{"formula": "RbLiZrTe3", "sg": "P2_1/m, #11", "xc": "r2SCAN+rVV10", "field gradient Vzz (Rb) [×10²¹ V/m²]": -1.65, "field gradient's asymmetry (Rb)": 0.28, "quadrupole coupling size (Rb) [MHz]": 5.33, "highest NQR line (Rb) [MHz]": 2.70, "field gradient Vzz (Li) [×10²¹ V/m²]": 0.018, "field gradient's asymmetry (Li)": 0.05}